compound & system & theory & remark & isotropic ⁶⁷Zn hyperfine coupling [MHz] & principal ⁶⁷Zn hyperfine value (smallest in size) [MHz] & principal ⁶⁷Zn hyperfine value (middle in size) [MHz] & principal ⁶⁷Zn hyperfine value (largest in size) [MHz] \\
\hline
low-density amorphous structure of InGaZnO4 at 5.53 grams per cubic centimetre & Zn atom (neighbours O at 1.96, 1.98, 2.01 and 2.02 Å; H at 1.73 Å; nearest metal Zn at 2.81 Å; 1.73 Å from the defect) at interstitial H (charge 0; as H on metal; nearest metals Zn at 1.7 Å, Zn at 1.8 Å, Ga at 2.6 Å, Ga at 3.3 Å and Zn at 3.3 Å) & LAK on r2SCAN geometries & a learned potential made the glass; the isotropic part lacks core polarization; this form is never the stable one in HSE06 & -59.8 & -38.9 & -60.9 & -79.5 \\